First-principles data

r2SCAN+rVV10 with HSE06 band edges predicts that YSi2(001) (I41/amd) deposited on CaSe(100) (Fm-3m) (remark: this method failed a lab check: a barrier's change between two metals on one substrate) has a φ_Bn of 1.41 eV and a φ_Bp of 1.43 eV.

DFT (r2SCAN) gives a (101)-oriented surface of δ′-Ti2N (space group I41/amd, tetragonal) a work function Φ of 2.85 eV.

r2SCAN+rVV10 gives a Si(111) (Fd-3m)/SrIn2O4(001) (Pnma) stack, coincidence cell 2 a work of separation W_sep of 2.18 J m⁻², a minimum interfacial distance of 1.71 Å and an interfacial dipole of 1.57 eV.

HSE06 + spin-orbit coupling predicts that the In0.125Al0.875As0.125P0.0625Sb0.8125/In0.3125Al0.3125Ga0.375As0.5Sb0.5 heterojunction, strained to InAs (001) has a conduction band offset E_c(second layer) − E_c(first layer) of -0.570 eV, a valence band offset E_v(first layer) − E_v(second layer) of -0.111 eV, a calculated E_g(first layer) of 1.46 eV and a calculated E_g(second layer) of 0.775 eV.

r2SCAN+rVV10 predicts that a CoSi(111) (P213)/SrZn2P2(0001) (P-3m1) stack has a minimum interfacial distance of 2.23 Å and an interfacial dipole of 0.815 eV.

r2SCAN+rVV10 with HSE06 band edges predicts that Cu2O(111) (Pn-3m) grown on Al4C3(0001) (R-3m) has a valence band offset E_v(film) − E_v(substrate) of -0.416 eV and a conduction band offset E_c(film) − E_c(substrate) of -0.606 eV.

r2SCAN+rVV10 with HSE06 band edges gives a vertical WSi2N4/PtTe2 heterostructure of monolayers a conduction band offset E_c(top layer) − E_c(bottom layer) of 0.866 eV.

r2SCAN+rVV10 predicts that a NaN3(11-20) (R-3m)/CuGaS2(101) (I-42d) stack has a work of separation W_sep of 0.874 J m⁻², a minimum interfacial distance of 2.02 Å and an interfacial dipole of -1.88 eV.